Calculated properties

The (0001) face of WCaN$_{2}$ (No. 194) was studied in r2SCAN+rVV10, where its ionization energy equals 3.27 eV. The (001) face of TeSO$_{6}$ (No. 12) was studied in r2SCAN+D4, where its ionization energy equals 9.68 eV. The (21-30) face of Hf$_{3}$N$_{4}$ (No. 176) was studied in r2SCAN meta-GGA, where its ionization energy equals 5.32 eV. Within r2SCAN meta-GGA, the (001) surface of tetragonal TlF (P4/nmm) is found to have an ionization energy of 5.39 eV. Within r2SCAN meta-GGA, the (0001) surface of ZnMoN2 (P63/mmc) is found to have an ionization energy of 4.38 eV. The (11-21) face of Cu$_{2}$Mg$_{2}$Sr$_{2}$BaP$_{4}$ (No. 147) was studied in r2SCAN meta-GGA, where its ionization energy equals 3.29 eV. Within r2SCAN meta-GGA, the (011) surface of MgNbO3 (P-1) is found to have an ionization energy of 3.77 eV. The (0001) face of Zr$_{2}$NaN$_{3}$ (No. 194) was studied in r2SCAN meta-GGA, where its ionization energy equals 1.44 eV.